Calculated properties

rev-vdW-DF2 predicts that N in place of one Si atom 2.5 Å below the Ni/Si-terminated NiSi(111) surface (axes b < a < c) (remark: metastable, as the impurity lies lower away from the site) has a height of N above the clean surface's top atoms of -2.44 Å, a displacement of N from the lattice site of 0.78 Å, a distance from N to the nearest Si of 1.90 Å, a distance from N to the nearest Ni of 1.94 Å, a Bader charge of N of -1.53 e and a largest displacement of a host atom of 0.60 Å.

rev-vdW-DF2 predicts that a single N dopant replacing a host atom 2.2 Å under the W(110) surface (N relaxes off the site) has a height of N above the clean surface's top atoms of -1.18 Å, a displacement of N from the lattice site of 1.45 Å, a distance from N to the nearest W of 2.06 Å, a Bader charge of N of -1.39 e and a largest displacement of a host atom of 0.39 Å.

rev-vdW-DF2 predicts that subsurface interstitial N under the Si-terminated hexagonal MoSi2(10-11) surface (1.4 N atoms/nm², most stable site up to 2.15 Å deep) has a height of N above the clean surface's top atoms of -0.75 Å, a distance from N to the nearest Si of 1.81 Å, a distance from N to the nearest Mo of 2.13 Å and a Bader charge of N of -1.82 e.

rev-vdW-DF2 predicts that the Si-terminated NiSi2(111) slab with N substituted at one Si site 1.4 Å below the surface (N relaxes off the site) (remark: metastable, as a structure with a displaced host atom lies lower) has a height of N above the clean surface's top atoms of -2.06 Å, a displacement of N from the lattice site of 1.20 Å, a distance from N to the nearest Si of 1.73 Å, a distance from N to the nearest Ni of 2.05 Å, a Bader charge of N of -1.80 e and a largest displacement of a host atom of 0.79 Å.

rev-vdW-DF2 gives N_Co in CoSi(100) (Co/Si-terminated, site depth 0.1 Å) (N relaxes off the site) a height of N above the clean surface's top atoms of 0.46 Å, a displacement of N from the lattice site of 2.29 Å, a distance from N to the nearest Si of 1.70 Å, a distance from N to the nearest Co of 2.06 Å, a Bader charge of N of -1.88 e and a largest displacement of a host atom of 0.24 Å.

rev-vdW-DF2 predicts that N_Ir in the outermost atomic layer of Ir(100) (N relaxes off the site) (remark: the real surface reconstructs, unlike this one) has a height of N above the clean surface's top atoms of 0.79 Å, a displacement of N from the lattice site of 2.25 Å, a distance from N to the nearest Ir of 1.98 Å, a Bader charge of N of -0.73 e and a largest displacement of a host atom of 0.13 Å.

rev-vdW-DF2 predicts that the N penetration TS at TaSi2(10-12) (Si-terminated) (1.0 N atoms/nm², between its most stable site up to 2.15 Å deep and that 2.15 to 4.3 Å deep) (remark: the saddle leads to a state with a displaced host atom) has a height of N above the clean surface's top atoms of -1.78 Å, a distance from N to the nearest Si of 1.81 Å, a distance from N to the nearest Ta of 2.06 Å and a Bader charge of N of -1.67 e.

rev-vdW-DF2 gives the transition state for diffusion of N into the Al/Ir-terminated IrAl(110) surface (2.0 N atoms/nm², between its most stable site up to 2.15 Å deep and that 2.15 to 4.3 Å deep) a height of N above the clean surface's top atoms of -2.44 Å, a distance from N to the nearest Al of 1.82 Å, a distance from N to the nearest Ir of 2.09 Å and a Bader charge of N of -1.52 e.